Compound  Symmetry  Case  Method  Remark  Result
monoclinic K6HBr5  C2/m, No. 12  -  r²SCAN+rVV10  -  cell volume per atom 33.3 Å^3/atom
monoclinic RhNi3V  Cm, No. 8  -  DFT-r2SCAN  -  electric field gradient (EFG) Vzz at vanadium nuclei -0.70 ×10²¹ V/m²; asymmetry parameter η of the V EFG tensor 0.60; magnitude of e²qQ/h at the V site 0.883 MHz; highest zero-field quadrupole resonance frequency of the V nuclei 0.182 MHz; electric field gradient (EFG) Vzz at rhodium nuclei -4.70 ×10²¹ V/m²; asymmetry parameter η of the Rh EFG tensor 0.28
tetragonal CFTSe  I-42m, No. 121  -  DFT-r2SCAN  -  electron effective mass 0.71 m_e
tetragonal FeMnMgO4  P4_122, No. 91  -  r²SCAN+U  -  magnetic polarization J 0.16 T
monoclinic Sn2PbCs2Se4  C2/m, No. 12  -  DFT-HSE06  -  calculated minimum direct energy gap 1.31 eV; calculated band gap with SOC 1.09 eV; calculated Eg^dir (with SOC) 1.21 eV
monoclinic AcNaCs2Cl6  P2_1/c, No. 14  -  r²SCAN+rVV10  -  formation energy from the elements -2.53 eV per atom
orthorhombic Rh3Ni3Sc2  Pmmm, No. 47  -  DFT-r2SCAN  -  resistivity × MFP, worst axis 12.2 ×10⁻¹⁶ Ω m²; degree of spin polarization of the current -4 %
monoclinic NpCu2K2Se4  C2/m, No. 12  -  r²SCAN+rVV10  -  ⟨q_Bader⟩(K) 0.80 e; ⟨q_Bader⟩(Cu) 0.36 e; ⟨q_Bader⟩(Np) 1.84 e; ⟨q_Bader⟩(Se) -1.04 e
monoclinic BiTm2Rb3S6  C2/m, No. 12  -  r²SCAN+rVV10  4f levels left out  energy above the convex hull 0.0 meV/atom; ρ_calc 5.14 g cm⁻³
rhombohedral ScY3La4Te8  R-3m, No. 166  -  r²SCAN+rVV10  -  imaginary part of the interband dielectric function at 0.5 eV 13; imaginary part of the interband dielectric function at 0.75 eV 4.3; imaginary part of the interband dielectric function at 1 eV 3.1; imaginary part of the interband dielectric function at 1.25 eV 2.8; imaginary part of the interband dielectric function at 1.5 eV 2.9; imaginary part of the interband dielectric function at 2 eV 3.2
monoclinic Pt2Pd3Sb2  C2/m, No. 12  -  DFT-r2SCAN  -  imaginary part of the interband dielectric function at 0.5 eV 63; imaginary part of the interband dielectric function at 0.75 eV 49; imaginary part of the interband dielectric function at 1 eV 35; imaginary part of the interband dielectric function at 1.25 eV 26; imaginary part of the interband dielectric function at 1.5 eV 21; imaginary part of the interband dielectric function at 2 eV 16
monoclinic La8As4Se3  C2/m, No. 12  -  r²SCAN+rVV10  -  minimum La–As interatomic distance 3.00 Å; minimum La–Se interatomic distance 3.05 Å
triclinic IrTi6N  P-1, No. 2  -  DFT-r2SCAN  -  ⟨q_Bader⟩(Ti) 0.82 e; ⟨q_Bader⟩(Ir) -3.01 e; ⟨q_Bader⟩(N) -1.93 e
SmIrIn2  Cmcm  -  DFT-r2SCAN  -  elastic stiffness constant C11 147 GPa; elastic stiffness constant C12 79.1 GPa; elastic stiffness constant C13 99.0 GPa; elastic stiffness constant C22 138 GPa; elastic stiffness constant C23 75.3 GPa; elastic stiffness constant C33 116 GPa
tetragonal Au2MgY  P4/mmm, No. 123  -  DFT-r2SCAN  -  free-carrier plasma frequency 6.44 eV; root mean square (RMS) electron velocity on the Fermi surface 8.69 ×10⁵ m/s; figure of merit ρ0λ 10.8 ×10⁻¹⁶ Ω m²; lowest free-carrier plasma energy 6.40 eV; ωp,max 6.51 eV; resistivity scaling figure of merit ρλ for the best axis 9.89 ×10⁻¹⁶ Ω m²
trigonal CrBaAsO6  P312, No. 149  -  r²SCAN+U  -  electric field gradient (EFG) Vzz at barium nuclei -9.24 ×10²¹ V/m²; asymmetry parameter η of the Ba EFG tensor 0.00; magnitude of e²qQ/h at the Ba site 52.8 MHz; highest zero-field quadrupole resonance frequency of the Ba nuclei 26.4 MHz; electric field gradient (EFG) Vzz at chromium nuclei -11.3 ×10²¹ V/m²; asymmetry parameter η of the Cr EFG tensor 0.02
Nb3PtC  Cmcm  -  DFT-r2SCAN  -  formation energy from the elements -0.59 eV per atom
tetragonal GaRh4Y2Si3  P-4m2, No. 115  -  DFT-r2SCAN  -  cell volume per atom 16.6 Å^3/atom
C6H16Cl2N2O3  P21  -  r²SCAN+rVV10  -  pressure coefficient of the band gap dE_g/dP -26.9 meV/GPa; calculated ∂Eg/∂(ln V) 0.50 eV; calculated hydrostatic deformation potential of the lowest direct gap (dE/d ln V) 0.50 eV; modulus of hydrostatic compression 18.7 GPa
monoclinic RuGdSr2O6  P2_1/c, No. 14  recoil-free γ-ray resonance absorption by gadolinium-155  DFT-r2SCAN  -  Gd IS (vs. SmPd3 source) 0.44 mm/s; quadrupolar coupling constant at the Gd nucleus 0.95 mm/s; electric field gradient (EFG) Vzz at gadolinium nuclei 2.15 ×10²¹ V/m²
hexagonal Al9Fe2Sr  P6/mmm, No. 191  -  DFT-r2SCAN  -  Fermi-level density of states 0.39 per eV per atom
rhombohedral Cu4Pt3  R-3, No. 148  -  DFT-r2SCAN  -  free-carrier plasma frequency 4.63 eV; root mean square (RMS) electron velocity on the Fermi surface 4.07 ×10⁵ m/s; figure of merit ρ0λ 12.4 ×10⁻¹⁶ Ω m²; lowest free-carrier plasma energy 4.55 eV; ωp,max 4.79 eV; resistivity scaling figure of merit ρλ for the best axis 12.2 ×10⁻¹⁶ Ω m²
cubic Co6Sc12Ge  Im-3, No. 204  -  DFT-r2SCAN  -  electric field gradient (EFG) Vzz at scandium nuclei -2.33 ×10²¹ V/m²; asymmetry parameter η of the Sc EFG tensor 0.22; magnitude of e²qQ/h at the Sc site 12.4 MHz; highest zero-field quadrupole resonance frequency of the Sc nuclei 2.65 MHz; electric field gradient (EFG) Vzz at cobalt nuclei 6.13 ×10²¹ V/m²; asymmetry parameter η of the Co EFG tensor 0.63
BaMn(SO4)2  C2/m  -  r²SCAN+U  -  effective electron mass at 16° to the [101] direction 0.58 m_e; effective electron mass at 13° to the [10−1] direction 0.61 m_e; electron effective mass along [010] 0.65 m_e